We ran r2SCAN+rVV10 on a gain peak (mostly the twist of CH2 bonded to C and N) in the infrared difference spectrum (after less before, reacting groups only, field normal to the surface, 20 cm-1 line width) of the step Si-H* + Hf(NEt2)4 → Si-Hf(NEt2)3* + HNEt2 on H-passivated Si(100)-2×1 surface made up of H–Si–Si–H dimers (lateral cell size 1.2 nm²) (remark: not checked against measurements; the product may have lower forms) and found that its IR intensity increase ΔI per cell, as one line of the same peak height is 11 km/mol.